Simulation summary

PBEsol on HSE06 geometries predicts that a strontium dopant on an aluminum site in wurtzite aluminium nitride (P63mc) (charge 0, spin 1/2, about Cs symmetry, nucleus: Al with 4 N at 1.87 to 1.90 Å, 4.48 Å from the atom with the most spin, mean of 2 alike) has a quadrupole coupling eQVzz/h of ²⁷Al of -2.52 MHz and a net spin on the atom (in its Voronoi cell) of 0.005 electrons.